At the PET-OMat-S+D3(BJ) (machine-learned potential) level, orthorhombic CdNa2Cl4 [Cmmm, orthorhombic] shows a volume of 24 Å^3/atom.
According to DFT (r2SCAN), tetragonal AlGa2As3 [I-4m2, tetragonal] (under 0.5 GPa pressure) has a softest optical mode frequency at q = 0 (negative if unstable) of 73.60 1/cm, a lattice thermal conductivity at room temperature, averaged over x, y and z of 36.92 W/m-K, a lattice thermal conductivity perpendicular to the c axis at room temperature of 40.14 W/m-K and an average κL at room temperature (isotopically pure) of 37.58 W/m-K.
At the OFR2 level, tetragonal Al2RhTi [P4/mmm, tetragonal] shows a near-Fermi-level density of states (DOS, window half-width ≈ 0.2 eV) of 0.661 states/eV per atom and a ⟨vF⟩ of 3.449 10⁵ m/s.
At the BLYP level, rhombohedral SnGe4SiN8 [R3m, rhombohedral] (remark: doubtful: it includes the strain energy of another functional's geometry) shows a ΔHf of 0.3 eV atom⁻¹.
At the MACE-MPA-0 (machine-learned potential) level, tetragonal PtTiCa2O6 [I4/m, tetragonal] shows a volume of 12 Å^3/atom.
According to OFR2, cubic Ir7Ti [Fm-3m, cubic] ((001) plane strained biaxially by +2%, remaining dimensions unchanged) has a near-Fermi-level density of states (DOS, window half-width ≈ 0.2 eV) of 0.660 states/eV per atom, a strain energy of 26.63 meV per atom and a ⟨σ∥⟩ (tension positive) of 14.63 GPa.
At the PET-OMAD-S (machine-learned potential) level, tetragonal ZrSi4C5 [I-4, tetragonal] (remark: without LO-TO splitting) shows a highest Γ-point phonon frequency of 776 1/cm.
At the DFT (r2SCAN) level, ZrPd2Zn3 [P4mm] shows a near-Fermi-level density of states (DOS, window half-width ≈ 0.2 eV) of 0.572 states/eV per atom.
According to PET-MAD-S 1.6+D3(BJ) (machine-learned potential), triclinic Hg3ZnCa4As4 [P1, triclinic] has a ΔHf of -0.8 eV atom⁻¹.
According to DFT (r2SCAN), hexagonal VNiP2 [P6_3/mmc, hexagonal] has an electrical resistivity at 300 K of 25 μΩ-cm.
According to BEEF-vdW, tetragonal ZrY2N3 [I4/mmm, tetragonal] has a near-Fermi-level density of states (DOS, window half-width ≈ 0.2 eV) of 0.195 states/eV per atom.
According to r²SCAN+rVV10, trigonal Ti3S2Se3Te [P3m1, trigonal] ([11-20]–[1-100] shear strain: +5.4%) has a softest optical mode frequency at q = 0 (negative if unstable) of 22.66 1/cm.